- clean β-Si3N4(10-10) surface, surface N atom (bonded to 4 Si; 1.9 Å below the adsorbate-free surface's top heavy atom; one of 2 alike) beside reacted AlCl3 (split into AlCl (on N) and 2 × Cl (on Si)), adsorption density 0.76 nm⁻²: PBEsol ΔSCF on r2SCAN+rVV10 geometries (remark: its lab check passed, but had no case like this; other products may be lower) core-level N 1s binding energy (from the vacuum level of the adsorbate-free surface, calibrated to one measured line) 404.01 eV, core-level N 1s binding-energy shift (relative to the substrate's own line) 0.35 eV
- initially unpassivated 4H-SiC(11-20) with 0.9 nm⁻² adsorbed O, reaction O(g) → O(surface), 1.07 nm² surface cell: RPBE//r2SCAN+rVV10 (remark: r2SCAN+rVV10 missed its lab check on metals; a rebuilt layer, which a real surface needn't reach; this coverage is unstable against its neighbours, or a lower structure was missed) mean reaction energy (from zero up to this coverage) -5.43 eV
- hexagonal tungsten carbide in P-6m2, hexagonal, randomly placed Cu atoms on W sites, concentration 6% on the tungsten sublattice, 2.9 per 100 sites overall, frozen ions, orientationally averaged: LDA + Kubo-Greenwood on PBEsol geometries residual resistivity 256 μΩ cm, residual resistivity per defect concentration 87 μΩ cm per % of sites
- gas-phase proton-transfer reaction Ta(CH3)3Cl2 + CH3CH2OH → Ta(CH3CH2O)(CH3)2Cl2 + CH4: PBE0-D3(BJ)//ωB97X-D3(BJ) (remark: the same calculation in ωB97M-V missed its lab check on activation energies) activation enthalpy at 298 K (from separated reactants, singlet path) 23.5 kJ/mol
- HfO2 in Pca21, Si on Hf's site next to interstitial H, charge 0, spin 1/2, about C1 symmetry, nucleus: Si with 3 O at 1.64 to 1.66 Å and 1 H at 1.88 Å, part of the defect and with the most spin: HSE06 (remark: this charge is never the stable one; the electron may be partly the host's own; the isotropic part lacks core polarization) principal ²⁹Si hyperfine value (smallest in size) -1062 MHz, principal ²⁹Si hyperfine value (middle in size) -1063 MHz, principal ²⁹Si hyperfine value (largest in size) -1233 MHz
- anatase titania, Ti monovacancy, total magnetic moment 1 μB for q = -3 and 0 μB for q = -4: r2SCAN + one-dimensional multiphonon theory with HSE06 coupling (remark: one charge is never the lowest (negative U); the host also self-traps holes; from an extrapolated curve; near or past the s-wave limit, so it only shows fast capture; such values missed their lab check badly, and real capture can be far faster) direct multiphonon capture cross-section at 300 K (hole capture at charge -4) 1.6e-14 cm²
- amorphous In-Zn-O with In:Zn = 2:1, O atom (bonded to 3 In; 2.62 Å from the defect) at interstitial H (charge +1; as a hydroxyl; nearest metals Zn at 2.4 Å, In at 2.8 Å, In at 2.8 Å, In at 2.9 Å and In at 3.2 Å): LAK on r2SCAN geometries (remark: such values missed their lab check; a learned potential made the glass) quadrupole coupling C_Q of ¹⁷O 3.64 MHz
- wurtzite aluminum nitride, C atom occupying an Al lattice site, total magnetic moment 1 μB for q = 0 and 0 μB for q = -1: HSE06 + one-dimensional multiphonon theory (remark: such values missed their lab check badly, and real capture can be far faster) direct multiphonon capture cross-section at 300 K (electron capture at charge 0) 5.7e-15 cm², direct multiphonon capture cross-section at 150 K (electron capture at charge 0) 8.7e-15 cm², direct multiphonon capture cross-section at 450 K (electron capture at charge 0) 4.3e-15 cm², direct multiphonon capture coefficient at 300 K (electron capture at charge 0) 1.2e-07 cm³/s, activation energy of the capture cross-section near 300 K (electron capture at charge 0) -0.02 eV
- metal–ferroelectric–metal stack (P4mm PbZr0.5Ti0.5O3 (001) film, RhAl (001) electrodes with Rh termination, short-circuited), 17 cation planes thick, ending in (Zr,Ti)O2, ordered alloy, CsCl-type RhAl strained to fit the film, abrupt single-domain model: PBEsol on r2SCAN+rVV10 geometries (remark: not checked against measurements; the electrode is strained by up to 5.2%; carriers spilled into the film in r2SCAN+rVV10, so barriers and fields reflect a pinned band edge, not the interface) out-of-plane electric field in the film (negative if it opposes the polarization) -3.9 MV/cm
- amorphous multicomponent oxide with In, Ga and Zn cations in a mole ratio of 3:2:1, In atom (bonded to 6 O; to 5 O without the defect; 2.35 Å from the defect) at an O vacancy (charge +2; the missing O was bonded to 1 In and 2 Ga; nearest metals Ga at 1.7 Å, In at 2.3 Å, Ga at 2.9 Å, Ga at 3.0 Å and In at 3.5 Å): LAK on r2SCAN geometries (remark: such values missed their lab check, which had only other elements; a learned potential made the glass) quadrupole coupling C_Q of ¹¹⁵In -140 MHz
- glassy LaAlO3, one Ne atom: PBE0-D3(BJ) on r2SCAN+rVV10 geometries (remark: not checked against measurements; a learned potential made the glass; in some cells the top is approximate, as no saddle converged) barrier to permeation (highest point of the easiest path through the glass, relative to the free gas, median over 5 cells) 2.00 eV
- Zn2SnO4 (P4122) with 12.5% of the Zn sites occupied by Mo (3.1×10²¹ cm⁻³), neutral impurity under periodic boundary conditions, site surrounded by 6 O, cell held at the undoped r2SCAN lattice, without spin-orbit coupling: TASK on r2SCAN geometries (remark: the same calculation in HSE06 missed its lab check) optical effective mass of the electrons 0.701 m_e, unscreened plasma energy 2.46 eV
- cristobalite-like germanium diselenide in I-42d, tetragonal, interstitial Ti: r2SCAN+rVV10 Bader charge of the Ti atom (defect charge +3) 1.63 e, Bader charge of the Ti atom (defect charge +2) 1.44 e, Bader charge of the Ti atom (defect charge 0) 1.38 e, Bader charge of the Ti atom (defect charge -1) 1.50 e, Bader charge of the Ti atom (defect charge -2) 1.55 e, Bader charge of the Ti atom (defect charge -3) 1.51 e
- polar orthorhombic (Pca21) Hf0.5Zr0.5O2 with Mg on 6.25% of the cation sites and Ta on 12.5% of the cation sites, stress-free, one quasi-random Hf13Zr13Ta4Mg2O64 cell: r2SCAN+rVV10 (remark: not checked against measurements) lattice constant a 5.236 Å, lattice constant b 5.008 Å, lattice constant c 5.044 Å
- gas-phase proton-transfer reaction Ti(NH2)2I2 + NH3 → Ti(NH2)3I + HI: transition-state theory with Eckart tunneling on ωB97M-V//ωB97X-D3(BJ) (remark: this method missed its lab check on rates) log10 of the rate constant in cm³ molecule⁻¹ s⁻¹ (100 °C, high-pressure limit) -20.7, log10 of the rate constant in cm³ molecule⁻¹ s⁻¹ (200 °C, high-pressure limit) -19.2, log10 of the rate constant in cm³ molecule⁻¹ s⁻¹ (300 °C, high-pressure limit) -18.2, log10 of the rate constant in cm³ molecule⁻¹ s⁻¹ (400 °C, high-pressure limit) -17.4
- SnSe2 under SnSSe (S-Sn-Se from the bottom), AbC CaB-stacked bilayer, site order bottom to top, uppercase = anion, coherently strained layers: LDA (remark: not checked against measurements) energy relative to AbC AbC stacking 102.20 meV per unit cell, interlayer spacing between the facing atomic planes 3.633 Å, electrostatic potential step (vacuum above minus below) 296.0 mV
- monoclinic ZrO2 in P21/c, Cl on O's site next to interstitial F, in its lowest form at each charge: r2SCAN (remark: not checked against measurements) relaxation volume (charge +2, Fermi level at the valence band top) 19.8 Å³, relaxation volume (charge +2, Fermi level at the conduction band bottom) 20.0 Å³, slope of the formation energy with tensile biaxial strain in the (001) plane (charge +2, Fermi level at the valence band top) -3 meV/%, slope of the formation energy with tensile strain under uniaxial stress along [100] (charge +2, Fermi level at the valence band top) -83 meV/%
- α-cristobalite SiO2(101) with 4.9 single silanols per nm², band of the skeletal bend at CH bonded to two C and Ru (mixed with the antisymmetric Ru-C stretch of CH bonded to two C and Ru; the lower in wavenumber of 2 such; 2 modes per cell) at the reacting site before the step O-Ru(C5H5)* + H2O → O-Ru(OH)* + CpH (earlier: RuCp2 binds at O-H and loses Cp as CpH), 1.6 nm² cell: PBEsol (remark: not checked against measurements; rough, from few k-points) infrared intensity (per cell, summed over both in-plane directions) 1.4 km/mol
- a bilayer of boron phosphide on MoSSe (S-Mo-Se from the bottom) sliding from AbA Ba to AbA Cb stacking, sites lettered from the bottom, anions in capitals, strained to a common lattice: r2SCAN+rVV10 (remark: not checked against measurements) interlayer binding energy (in AbA Cb stacking) 19.79 meV/Å², sliding barrier (out of AbA Cb stacking) 21.85 meV per unit cell, sliding barrier per area (out of AbA Cb stacking) 2.441 meV/Å², sliding barrier (out of AbA Ba stacking) 0.50 meV per unit cell, peak interlayer shear stress (out of AbA Cb stacking) 453 MPa
- (N2)_i in low-density a-InGaZnO4 (ρ = 5.53 g cm⁻³): HSE06 (relaxed in HSE06) (remark: a learned potential made the glass; not checked against measurements; a lower hop is often missed; one hop doesn't show how mobile it is) standard deviation over sites beside voids of the lowest single-hop barrier (charge 0, N2 moves to another place) 1.10 eV
- AlH(CH3) adsorbed on Al-terminated θ-CuAl2(001) precovered with 1.1 iPr-amd per nm², 1.83 nm² cell, iPr-amd: N,N'-diisopropylacetamidinate: RPBE//rev-vdW-DF2 (remark: the same calculation in rev-vdW-DF2 missed its lab check on clean surfaces) formation energy (against Al(s) and CH4(g)) 0.52 eV
- amorphous In-Ga-O with In:Ga = 1:1, O atom (bonded to 2 In and 1 Ga at 1.95 to 2.18 Å), defect-free, melt-quenched sample 5: LAK on r2SCAN geometries (remark: such values missed their lab check; a learned potential made the glass) quadrupole coupling C_Q of ¹⁷O 1.73 MHz
- Rh(CH2CHCH2)3* + O* → Rh(CH2CHCH2)2* + CH2CHCH2O* on Rh(111) predosed to 10.2 O per nm², surface cell area 1.57 nm²: optB88-vdW//rev-vdW-DF2 (remark: the same calculation in rev-vdW-DF2 missed its lab check on clean surfaces' barriers; an adsorbed state may be short-lived; only an estimate, as no saddle converged) activation barrier from the separately adsorbed reactants 1.08 eV
- homogeneous gas reaction RuCl4 + CH3 → RuCl3 + CH3Cl (abstraction route): PW6B95-D3(BJ)//ωB97X-D3(BJ) (remark: the same calculation in ωB97M-V missed its lab check on activation energies; a ground state's spin is unsure) activation enthalpy at 298 K (from separated reactants, doublet path) -39.7 kJ/mol
- amorphous Ga-Zn-O with Ga:Zn = 5:1, Zn atom (bonded to 4 O at 1.95 to 2.10 Å), defect-free, melt-quenched sample 7: LAK on r2SCAN geometries (remark: such values missed their lab check; a learned potential made the glass; the sign means little, as η is near 1) quadrupole coupling C_Q of ⁶⁷Zn 18.0 MHz
- cubic ruthenium aluminide in Pm-3m, cubic, randomly placed Mg atoms on Ru sites, 11.8 defects per 100 lattice sites, i.e. 24% of the Ru sublattice: PBEsol typical distance from Mg to the nearest Mg 3.12 Å, typical distance from Mg to the nearest Ru 2.87 Å, typical distance from Mg to the nearest Al 2.66 Å, typical distance from Ru to the nearest Ru 3.00 Å, typical distance from Ru to the nearest Al 2.51 Å, typical distance from Al to the nearest Al 2.81 Å
- amorphous In-Ga-Zn oxide (In:Ga:Zn = 3:1:1), O atom (neighbours Ga at 1.84 Å (which has 4 O), Zn at 2.04 Å (5 O), Zn at 2.17 Å (4 O), In at 2.22 Å (4 O); 2.71 Å from the defect) at an O vacancy (charge 0; the missing O was bonded to 2 In and 2 Zn; nearest metals In at 1.6 Å, In at 1.8 Å, Zn at 2.3 Å, Zn at 2.5 Å and Zn at 3.2 Å): r2SCAN ΔSCF (remark: not checked against measurements; a learned potential made the glass; includes a lasting rearrangement of the glass) core-level O 1s binding-energy shift (relative to its element's mean in the defect-free film) 0.07 eV
- the reaction Hf(NH2)Br3* + H* → Hf(NH2)Br2* + HBr* on Hf/N-terminated HfN(100): harmonic transition-state theory on RPBE//rev-vdW-DF2 (remark: a lower path, on which other bonds change too, may exist; freeing the products takes more than this barrier; a reactant or product has no intact minimum) log10 of the forward rate constant in s⁻¹ (200 °C, per site at unit coverages) -19.9, log10 of the forward rate constant in s⁻¹ (300 °C, per site at unit coverages) -14.1, log10 of the forward rate constant in s⁻¹ (400 °C, per site at unit coverages) -9.9
- (111) face of bare silver, ordered monolayer of the amine C18H39N (R-NH2 → RNH2*, R = octadecyl), packing density 5.56 molecules/nm², 2 per supercell: rev-vdW-DF2 (remark: this kind of calculation missed its lab check; not every molecule is bonded to the surface) monolayer thickness (from the uncoated surface's top atom to the molecules', not counting H) 24.1 Å
- Ga/P co-substituted Pca2₁ Hf0.5Zr0.5O2 (Ga on 6.25% of cation sites, P on 6.25% of cation sites), fully relaxed, single Hf14Zr14Ga2P2O64 SQS: r2SCAN+rVV10 (remark: not checked against measurements) mean optical permittivity 4.70
- hexagonal niobium disilicide in P6222, hexagonal, Sc diffusion via vacancies, Nb-site substitutional–vacancy pair, vacancy also on the Nb site: r2SCAN Bader charge of Sc (in the lowest state) 1.41 e, magnetic moment of Sc (in the lowest state) 0 μB, relaxation volume (in the lowest state) -0.4 Å³, shortest Sc-Si distance (in the lowest state) 2.64 Å, shortest Sc-Nb distance (in the lowest state) 3.22 Å
- gas-phase protolysis ScCp2Cl + HI → ScCpClI + CpH: ωB97M-V//ωB97X-D3(BJ) Eckart tunneling factor at the highest transition state (100 °C) 1.4, Eckart tunneling factor at the highest transition state (200 °C) 1.3, Eckart tunneling factor at the highest transition state (300 °C) 1.2, Eckart tunneling factor at the highest transition state (400 °C) 1.1